Calculated properties

formula, symmetry, case, method, result
rhombohedral Zn3Ge5Re4O6N10, No. 160, -, DFT (r2SCAN), electronic part of the relative permittivity at the r²SCAN level 7.16
CaBe5N4, I-4, -, DFT (r2SCAN), formation energy from the elements -1.14 eV/atom
tetragonal Fe2Co4ZnAl, No. 123, (113) facet, DFT (r2SCAN), surface energy 2.41 J m⁻²
tetragonal PtGe3O8, No. 113, -, an optimally tuned hybrid with spin-orbit coupling, calculated band gap 3.94 eV
rhombohedral Ni7Zn6Ge2, No. 166, -, DFT (r2SCAN), atomic volume 12.3 Å3/atom
cubic Sc2TeSe, No. 227, -, DFT (r2SCAN), calculated density 5.38 g/cc; signed distance to the hull of all other phases (positive above) 61 meV/atom; atomisation energy per atom 4.76 eV/atom; electronic density of states at the Fermi level N(EF) 0.63 per eV per atom
orthorhombic Cu3VO4, No. 58, -, r2SCAN+U, maximum magnetic moment on an individual atom 0.90 μB; saturation magnetisation μ_0M_s 0.00 T; ferromagnetic stabilization energy relative to the lowest competing magnetic order -4 meV per magnetic atom
Heusler Pd2MnAl, No. 225, (221) facet, DFT (r2SCAN), surface energy 1.60 J m⁻²